When LiSbS2 in Pnma, #62 is calculated with rev-vdW-DF2, the formation energy is -0.75 eV atom⁻¹.
When the Sc-Ir-Ga compound Sc4IrGa12 in Im-3m, #229 is calculated with DFT-r2SCAN, the shear modulus is 56 GPa and the Young modulus is 141 GPa.
We ran r²SCAN+rVV10 on SrCd2As2 (strontium cadmium arsenide) in P-3m1, #164 and found that its calculated density is 6.03 g/cc, its E_compound − E_competing phases is -92 meV per atom and its cohesion energy is 2.93 eV atom⁻¹.
We ran r²SCAN+rVV10 on Cu3TaPdTe4 (copper tantalum palladium telluride) in P-43m, #215 and found that its compression modulus is 74 GPa.